DFT results

Crystal & Symmetry & Method & Remark & Mean electron mass [electron masses] \\
\hline
InGe2NbO8 & I-4m2 & mBJ & - & 2.61 \\
SnTi2MgSrO8 & Cm & PBEsol & doubtful & 2.05 \\
TaLiN2 & I-42d & MN12-L & - & 0.54 \\
Cs2TeSOF4 & Cm & r2SCAN+D4 & - & 1.06 \\
Cs2SrCaBr6 & Fm-3m & r2SCAN & - & 0.36 \\
SnPb2SSe2 & P-3m1 & BEEF-vdW & doubtful & 0.14 \\
PbSr4Se5 & I4/m & rev-vdW-DF2 & - & 0.25 \\
LiBSnO4 & I-4 & optPBE-vdW & - & 0.57 \\
SrCaO4 & C2 & r2SCAN+D3(BJ)-ATM & - & 1.15 \\
Mg2BeHgZn2Te3S3 & P1 & r2SCAN & - & 0.20 \\
BiAg5Ba2Se5S & Cm & PBEsol & - & 0.50 \\
Ag2GeS2Te & Cmc21 & v2-sregTM & - & 0.13 \\
ScBaSiF & P4/nmm & v2-sregTM & - & 2.48 \\
BiNbBaO6 & P312 & r2SCAN & - & 0.54 \\
Cu3GaSc2O6 & C2/m & vdW-DF-C09 & - & 0.66 \\
CdAg2SiSe4 & I-42m & PBEsol & - & 0.06 \\
As4O5 & P21/m & PBEsol+D3(BJ) & - & 0.61 \\
CsKC8N6 & Cm & mTASK & doubtful & 5.25 \\
Cd2ZnMgSTe3 & Pm & r2SCAN & - & 0.15 \\
SbNSe & P21/c & r2SCAN+D3(BJ) & doubtful: it relaxed to a cell whose proportions differ from the given one's by over 8% & 0.84 \\
Sn4S6TeSe & P3m1 & r2SCAN+D3(BJ) & - & 0.42 \\
Pb2CaCl6 & C2/m & TASK & doubtful & 0.82 \\
HgZn3SeTe3 & Amm2 & MS0 & - & 0.07 \\
ordered Sn0.5Ge0.5S & Cm & r2SCAN & doubtful: it relaxed to a cell whose proportions differ from the given one's by over 8% & 0.25 \\